Calculated properties

t-ZrO₂ (P42/nmc), pinned to the (011) surface mesh of the polar phase at +2% biaxial strain, own lowest-energy film orientation by r²SCAN+rVV10 -> effective coordination number of zirconium 5.9, average length of bonds to Zr 2.132 Å, effective coordination number of oxygen 3.0, average length of bonds to O 2.132 Å